With rev-vdW-DF2, we obtain for the band of the bend of OH bonded to Hf and Si (one mode per cell) at the reacting site after the step O-HfCl3* + H2O2 → O-HfCl2(OOH)* + HCl (earlier: HfCl4 binds at O-H and loses Cl as HCl) on α-cristobalite SiO2(101) surface with 4.9 single silanol groups per nm² (1.6 nm² cell) (remark: not checked against measurements; the product may have lower forms) an infrared intensity (per cell, field normal to the surface) of 95 km/mol.